Computed values

| Compound | Space group | Method | Result |
|---|---|---|---|
| RhTiZn | P4mm | PBEsol+SOC | D(E) averaged from about 0.2 eV below to about 0.2 eV above E_F 0.583 states/eV per atom |
| AlGeTa6 | Pm-3 | r2SCAN | formation energy -0.18 eV atom⁻¹ |
| RuV2 | P-3m1 | MS2 | calculated bandgap energy 0.00 eV |
| YScNi2Al4 | Amm2 | HSE06 | D(E) averaged from about 0.2 eV below to about 0.2 eV above E_F 0.325 states/eV per atom |